Computed values

PBEsol+SOC predicts that AmAs (space group R-3m, no. 166) (remark: not the ground state) has a DOS within ~0.4 eV of E<sub>F</sub> of 1.912 states/eV per atom, a highest spin moment of any atom of 5.758 μB and a maximum on-site orbital magnetic moment (absolute value) of 1.150 μB.
r2SCAN meta-GGA gives V<sub>4</sub>Pd<sub>4</sub>AgAu<sub>3</sub> (space group C2, no. 5) (under biaxial strain of +1% in the (001) plane) a DOS within ~0.4 eV of E<sub>F</sub> of 0.839 states/eV per atom, a spin polarisation near the Fermi level of 42.12 % and a highest spin moment of any atom of 1.733 μB.
BLYP predicts that Sn<sub>5</sub>Se<sub>6</sub> (space group C2/m, no. 12) has a DOS within ~0.4 eV of E<sub>F</sub> of 0.423 states/eV per atom.
WC predicts that TaW<sub>4</sub>MoN<sub>6</sub> (space group P-6m2, no. 187) has a DOS within ~0.4 eV of E<sub>F</sub> of 0.481 states/eV per atom.
HISS gives NpAlGa (space group P6/mmm, no. 191) (P6/mmm ordered phase, 40% dissimilar pairs) a DOS within ~0.4 eV of E<sub>F</sub> of 0.412 states/eV per atom, a spin polarisation near the Fermi level of 5.67 % and a highest spin moment of any atom of 3.690 μB.
HSE06 hybrid DFT gives Pd<sub>8</sub>InSn<sub>2</sub> (space group C2/m, no. 12) (in the Au<sub>8</sub>InSn<sub>2</sub> lattice) a DOS within ~0.4 eV of E<sub>F</sub> of 0.351 states/eV per atom.
DFT (PBEsol) gives SrCu<sub>4</sub>Sn<sub>2</sub> (space group I4/mcm, no. 140) (under biaxial strain of -1.2% in the (001) plane) a DOS within ~0.4 eV of E<sub>F</sub> of 0.276 states/eV per atom, an energy difference ΔE with respect to the unstrained lattice of 2.082 meV atom⁻¹ and an average in-plane stress (tensile positive) of -1.844 GPa.
rVV10 predicts that Ti4Te5S3 (space group Cm) (on the lattice of Hf4Te5S3) (remark: doubtful: the average over energy may be far from the value at the Fermi level itself, and can even change the other way) has a DOS within ~0.4 eV of E<sub>F</sub> of 0.527 states/eV per atom.
r2SCAN meta-GGA gives rock-salt nickel(II) oxide (spin-restricted) a DOS within ~0.4 eV of E<sub>F</sub> of 0.879 states/eV per atom.
DFT (PBEsol) predicts that LaCoInGaBi (space group P-1) (P-1 order) has a DOS within ~0.4 eV of E<sub>F</sub> of 0.541 states/eV per atom and a relative energy vs. Pmmm ordering of 74.93 meV atom⁻¹.
r2SCAN meta-GGA predicts that Mn<sub>5</sub>B<sub>2</sub>Ga (space group I4/mcm, no. 140) (in the Mn<sub>5</sub>B<sub>2</sub>Si lattice) has a DOS within ~0.4 eV of E<sub>F</sub> of 0.490 states/eV per atom, a spin polarisation near the Fermi level of 25.20 % and a highest spin moment of any atom of 2.308 μB.
rev-vdW-DF2 predicts that TaMo3Se6Te2 (space group Cm) (+1% uniaxial strain along [100]) has a DOS within ~0.4 eV of E<sub>F</sub> of 0.388 states/eV per atom.
BEEF-vdW gives Sc<sub>4</sub>ZrS (space group C2/c, no. 15) (under an applied pressure of 0.5 GPa) a DOS within ~0.4 eV of E<sub>F</sub> of 1.075 states/eV per atom.
HSE06 hybrid DFT gives Mg5Ni6Al (space group Immm) a DOS within ~0.4 eV of E<sub>F</sub> of 0.353 states/eV per atom.
DFT (PBEsol) gives magnesium silicide (space group Pnma, no. 62) (under an applied pressure of 4 GPa) a DOS within ~0.4 eV of E<sub>F</sub> of 0.218 states/eV per atom.
r2SCAN meta-GGA gives AlBNAs (space group P3m1) (on the lattice of AlBNP) a DOS within ~0.4 eV of E<sub>F</sub> of 0.145 states/eV per atom.